crystal, space group, case, method, remark, isotropic ²⁷Al hyperfine coupling a [MHz], axial ²⁷Al hyperfine coupling b (A∥ = a + 2b) [MHz]
α-Al2O3, R-3c, "Mg on Al's site next to interstitial H, charge +2, spin 1, about C1 symmetry, nucleus: Al with 6 O at 1.83 to 2.00 Å, 3.26 Å from the atom with the most spin", r²SCAN on HSE06 geometries, the isotropic part lacks core polarization, -11.6, 0.45